Computed values

When the reaction TiI4* + Si* → TiI3* + SiI* on Si-terminated C49-TiSi2(021) (axes a < c < b) is calculated with harmonic transition-state theory on optB88-vdW//rev-vdW-DF2 (remark: the same calculation in rev-vdW-DF2 missed its lab check on barriers; the surface itself rearranges), the log10(kf/s⁻¹) at 200 °C, per site at unit coverages is 8.5, the log10(kf/s⁻¹) at 300 °C, per site at unit coverages is 9.2, the log10(kf/s⁻¹) at 400 °C, per site at unit coverages is 9.6 and the lg(k_rev/s⁻¹) at 300 °C, site-normalised, unit coverages is 7.3.